{"compound": "Si", "space_group": "Fd-3m", "system": "1/6[11-2](111) slip, glide-set plane, n-type with a carrier density of 10×10²⁰ cm^-3", "method": "DFT-r2SCAN", "length of the slip vector, b [Å]": 2.223}
{"compound": "one N atom replacing one O atom in amorphous In-Ga-Zn oxide (In:Ga:Zn atomic ratio 3:1:1)", "system": "In–O bond distances of 2.09, 2.12 and 2.15 Å at this oxygen site before the defect is introduced", "method": "HSE06 (relaxed in HSE06)", "remark": "a learned potential made the glass; not checked against measurements, and a related check on crystals missed; the RPA puts such levels lower in energy; one site in one model", "(+1/−1) charge transition level below the CBM [eV]": 0.42}
{"compound": "amorphous Al2O3 MIM capacitor with W(110) electrodes", "system": "O atom (bonded to 3 Al at 1.79 to 1.82 Å; 3.5 Å into the amorphous Al2O3 from the electrode's outer plane) in a stack", "method": "LAK ΔSCF on r2SCAN geometries", "remark": "atoms' shifts narrowly missed their lab check; one small model of the interface; the stack has a lower, rebuilt form; the shift's zero is unsure by a few tenths of an eV", "O 1s core-electron binding energy shift (ΔCEBE), zeroed at the mean for amorphous Al2O3 lying 3 to 5.5 Å from the metal [eV]": -0.60}
{"compound": "amorphous HfO2 between TiN(001) electrodes with 5.2 more O per nm²", "system": "Hf atom (bonded to 7 O at 2.04 to 2.27 Å; bonded to the added O; 3.2 Å into the amorphous HfO2 from the electrode's outer plane) at interstitial O (1.5 Å into the amorphous HfO2 from the electrode's outer plane) in a stack", "method": "PBEsol ΔSCF on r2SCAN geometries", "remark": "atoms' shifts narrowly missed their lab check; one small model of the interface; the stack has a lower, rebuilt form; includes a wider rearrangement of the stack; atoms move off their sites; the frozen core made Hf's shifts 21% too large in test molecules", "ΔBE (Hf 4f, same atom, with defect minus without) [eV]": -0.17, "contribution of initial-state effects to the hafnium 4f XPS shift compared with the same atom without the defect [eV]": -0.10, "screening part of the defect-induced Hf 4f core-level shift (same atom, with vs. without the defect) [eV]": -0.07}
{"compound": "TiCl4 adsorbed on fluorinated MgO(111), with 13.1 bridging F per nm²", "system": "coverage 1.09 × 10¹⁴ cm⁻², molecular state", "method": "ωB97M-V//r2SCAN+rVV10", "remark": "not checked against measurements", "adsorption energy (negative if bound) [eV]": -0.37}
{"compound": "HfCl4 on a (2×1)-O overlayer at threefold hollows on W(110), θ_O = 1/2 ML", "system": "coverage 0.88 × 10¹⁴ cm⁻², molecular state", "method": "r2SCAN+rVV10", "remark": "not checked against measurements; partly dissociated, with a bond stretched by over 18%; at best metastable, as a reacted form is lower in r2SCAN+rVV10", "adsorption energy (negative if bound) [eV]": -2.18}
{"compound": "HfO2:Y,Gd (P21/c monoclinic), Y on 6.25% and Gd on 6.25% of cation sites, compensating vacancies on 3.12% of O sites", "system": "zero stress, one Hf28Y2Gd2O62 special quasirandom structure (SQS)", "method": "DFT-r2SCAN", "orientationally averaged static dielectric constant, clamped cell": 17.6, "lowest principal static dielectric constant at constant strain": 15.3, "median principal value of the static relative permittivity tensor, constant strain": 18.0, "ε_max^S (static, largest principal value)": 19.6}
{"compound": "the gas-phase reaction CH2NH → HCN + H2", "method": "optB88-vdW//PBE0-D3(BJ)", "remark": "not checked against measurements", "298 K enthalpy of reaction [kJ mol⁻¹]": 44.4}